First-principles data

LiLaGe2 [Pnma] was studied in r2SCAN+rVV10, where its max. eigenvalue of the ω$_{p}$ tensor equals 2.67 eV and its difference between the maximum and minimum plasma frequencies equals 1.07 eV.

Within r2SCAN+rVV10, Ca$_{3}$Tl$_{2}$Pb$_{7}$H$_{4}$ [P4/mmm] is found to have a max. eigenvalue of the ω$_{p}$ tensor of 5.91 eV and a difference between the maximum and minimum plasma frequencies of 4.79 eV.

Within r2SCAN+rVV10, Pd4S [P-421c] is found to have a max. eigenvalue of the ω$_{p}$ tensor of 2.87 eV and a difference between the maximum and minimum plasma frequencies of 0.74 eV.

Cu4TeS3 [P-3m1] was studied in r2SCAN+rVV10, where its max. eigenvalue of the ω$_{p}$ tensor equals 4.03 eV and its difference between the maximum and minimum plasma frequencies equals 1.51 eV.

Within r2SCAN+rVV10, MoPb$_{12}$S$_{2}$ [R3m] is found to have a max. eigenvalue of the ω$_{p}$ tensor of 7.98 eV and a difference between the maximum and minimum plasma frequencies of 6.21 eV.

hexagonal zirconium ruthenium phosphide was studied in r2SCAN+rVV10, where its max. eigenvalue of the ω$_{p}$ tensor equals 4.24 eV and its difference between the maximum and minimum plasma frequencies equals 2.23 eV.

NdIrPt$_{2}$Be$_{2}$ [P6/mmm] was studied in r2SCAN+rVV10, where its max. eigenvalue of the ω$_{p}$ tensor equals 7.47 eV and its difference between the maximum and minimum plasma frequencies equals 4.12 eV.

LaRh$_{2}$Ga$_{2}$ [P4/nmm] was studied in r2SCAN+rVV10, where its max. eigenvalue of the ω$_{p}$ tensor equals 4.20 eV and its difference between the maximum and minimum plasma frequencies equals 1.47 eV.

Within r2SCAN+rVV10, LaPdBi$_{2}$ [P4/nmm] is found to have a max. eigenvalue of the ω$_{p}$ tensor of 4.31 eV and a difference between the maximum and minimum plasma frequencies of 1.87 eV.

BaRhH$_{2}$ [P4/mmm] was studied in r2SCAN+rVV10, where its max. eigenvalue of the ω$_{p}$ tensor equals 5.99 eV and its difference between the maximum and minimum plasma frequencies equals 3.62 eV.

Within r2SCAN+rVV10, Lu2ZrSb2 [P4/nmm] is found to have a max. eigenvalue of the ω$_{p}$ tensor of 3.15 eV and a plasma frequency anisotropy ω$_{p}$,mid/ω$_{p}$,min of 6.0.

Within r2SCAN+rVV10, ReAlB [Cmcm] is found to have a max. eigenvalue of the ω$_{p}$ tensor of 5.78 eV and a difference between the maximum and minimum plasma frequencies of 3.05 eV.

Within r2SCAN+rVV10, HgIn [R$\bar{3}$m] is found to have a max. eigenvalue of the ω$_{p}$ tensor of 9.55 eV and a difference between the maximum and minimum plasma frequencies of 0.42 eV.

Rh$_{3}$InPb$_{2}$ [P6$_{3}$/mmc] was studied in r2SCAN+rVV10, where its max. eigenvalue of the ω$_{p}$ tensor equals 6.26 eV and its difference between the maximum and minimum plasma frequencies equals 4.28 eV.

Within r2SCAN+rVV10, CsPt$_{4}$Ge$_{3}$ [P4/mmm] is found to have a max. eigenvalue of the ω$_{p}$ tensor of 4.11 eV and a difference between the maximum and minimum plasma frequencies of 1.86 eV.

Within r2SCAN+rVV10, Ba$_{2}$Ga$_{2}$I [P6$_{3}$/mmc] is found to have a max. eigenvalue of the ω$_{p}$ tensor of 2.35 eV and a plasma frequency anisotropy ω$_{p}$,mid/ω$_{p}$,min of 2.1.

Within r2SCAN+rVV10, BaMg$_{2}$RhH$_{8}$ [P$\bar{3}$m1] is found to have a max. eigenvalue of the ω$_{p}$ tensor of 3.05 eV and a difference between the maximum and minimum plasma frequencies of 0.10 eV.

Within r2SCAN+rVV10, Pt3SbTe2 [P-3m1] is found to have a max. eigenvalue of the ω$_{p}$ tensor of 6.18 eV and an in-plane averaged ω$_{p}$ of 6.18 eV.

Hf6CoTe2 [P-62m] was studied in r2SCAN+rVV10, where its max. eigenvalue of the ω$_{p}$ tensor equals 5.57 eV and its difference between the maximum and minimum plasma frequencies equals 4.24 eV.

LaH (lanthanum monohydride) [R$\bar{3}$m] was studied in r2SCAN+rVV10, where its max. eigenvalue of the ω$_{p}$ tensor equals 3.37 eV and its difference between the maximum and minimum plasma frequencies equals 0.37 eV.

Within r2SCAN+rVV10, SrPb [Cmcm] is found to have a max. eigenvalue of the ω$_{p}$ tensor of 3.55 eV and a difference between the maximum and minimum plasma frequencies of 1.51 eV.

Li$_{4}$Ag$_{2}$PbSi [R$\bar{3}$m] was studied in r2SCAN+rVV10, where its max. eigenvalue of the ω$_{p}$ tensor equals 5.22 eV and its difference between the maximum and minimum plasma frequencies equals 2.87 eV.

SrPtGa$_{6}$ [P4/mmm] was studied in r2SCAN+rVV10, where its max. eigenvalue of the ω$_{p}$ tensor equals 6.08 eV and its difference between the maximum and minimum plasma frequencies equals 2.38 eV.

NdAgSb$_{2}$ [P4/nmm] was studied in r2SCAN+rVV10, where its max. eigenvalue of the ω$_{p}$ tensor equals 5.51 eV and its difference between the maximum and minimum plasma frequencies equals 3.78 eV.

Within r2SCAN+rVV10, Zr3AsTe3 [P63/m] is found to have a max. eigenvalue of the ω$_{p}$ tensor of 2.65 eV and an ω$_{p}$,max/ω$_{p}$,min of 1.81.

Within r2SCAN+rVV10, CaNiSi$_{2}$ [Cmcm] is found to have a max. eigenvalue of the ω$_{p}$ tensor of 5.65 eV and a difference between the maximum and minimum plasma frequencies of 1.80 eV.

Rh$_{3}$Ga$_{5}$ [P$\bar{1}$] was studied in r2SCAN+rVV10, where its max. eigenvalue of the ω$_{p}$ tensor equals 2.04 eV and its difference between the maximum and minimum plasma frequencies equals 0.40 eV.

Y$_{2}$Ni$_{2}$I [P6$_{3}$/mmc] was studied in r2SCAN+rVV10, where its max. eigenvalue of the ω$_{p}$ tensor equals 2.47 eV and its plasma frequency anisotropy ω$_{p}$,mid/ω$_{p}$,min equals 2.4.

Within r2SCAN+rVV10, LaPd$_{2}$Ga$_{3}$ [P6/mmm] is found to have a max. eigenvalue of the ω$_{p}$ tensor of 5.92 eV and a difference between the maximum and minimum plasma frequencies of 1.03 eV.

SrAg [Pnma] was studied in r2SCAN+rVV10, where its max. eigenvalue of the ω$_{p}$ tensor equals 3.79 eV and its difference between the maximum and minimum plasma frequencies equals 0.88 eV.

Li4Mg2Al5H5 [R-3m] was studied in r2SCAN+rVV10, where its max. eigenvalue of the ω$_{p}$ tensor equals 6.05 eV and its difference between the maximum and minimum plasma frequencies equals 5.44 eV.

Within r2SCAN+rVV10, Nb$_{4}$NiP [P4/mcc] is found to have a max. eigenvalue of the ω$_{p}$ tensor of 3.46 eV and a difference between the maximum and minimum plasma frequencies of 0.81 eV.